Simulation summary

La4P3S (#65) by r2SCAN+rVV10 -> DOS at the Fermi level 0.24 per eV per atom
Ni3CoSe2S2 (Cmm2) by DFT-r2SCAN -> DOS at the Fermi level 0.60 per eV per atom
LiTi3N4 (#65) by DFT-r2SCAN -> DOS at the Fermi level 0.18 per eV per atom
Hf4PtGa (#124) by DFT-r2SCAN -> DOS at the Fermi level 1.01 per eV per atom
Sr3Cu6P5 (Pmmn) by DFT-r2SCAN -> DOS at the Fermi level 0.33 per eV per atom
CaAu11Si (C2/m) by DFT-r2SCAN -> DOS at the Fermi level 0.30 per eV per atom
FeRh5Al6 (#71) by DFT-r2SCAN -> DOS at the Fermi level 0.18 per eV per atom
Au10Zn2Bi (Fmmm) by DFT-r2SCAN -> DOS at the Fermi level 0.31 per eV per atom
Li4Ba (#194) by DFT-r2SCAN -> DOS at the Fermi level 0.62 per eV per atom
Y3Rh8Sn (#160) by DFT-r2SCAN -> DOS at the Fermi level 0.71 per eV per atom
BaNi3Ge2 (#12) by DFT-r2SCAN -> DOS at the Fermi level 0.61 per eV per atom
Fe3RhPd4 (#51) by DFT-r2SCAN -> DOS at the Fermi level 0.56 per eV per atom
YPt2ZnGa (#119) by DFT-r2SCAN -> DOS at the Fermi level 0.44 per eV per atom
SrLaRh (#156) by r2SCAN+rVV10 -> DOS at the Fermi level 0.37 per eV per atom
La2Co3Si (#166) by DFT-r2SCAN -> DOS at the Fermi level 0.56 per eV per atom
SrNb4O6 (#123) by DFT-r2SCAN -> DOS at the Fermi level 0.21 per eV per atom
Ti4W2Al3C3 (#15) by DFT-r2SCAN -> DOS at the Fermi level 0.32 per eV per atom
HfTaCo2Ir2Zn2 (P-4m2) by DFT-r2SCAN -> DOS at the Fermi level 0.27 per eV per atom
Hf2Pt (I4/mmm) by DFT-r2SCAN -> DOS at the Fermi level 0.47 per eV per atom
MoNi9Zn2 (#123) by DFT-r2SCAN -> DOS at the Fermi level 0.50 per eV per atom
Ta2CuAu (Pmm2) by DFT-r2SCAN -> DOS at the Fermi level 0.45 per eV per atom
LaFeSb2 (#51) by DFT-r2SCAN -> DOS at the Fermi level 0.40 per eV per atom
Pu3BiH3 (#223) by DFT-r2SCAN -> DOS at the Fermi level 0.99 per eV per atom
millerite (NiS) (#160) by DFT-r2SCAN -> DOS at the Fermi level 0.38 per eV per atom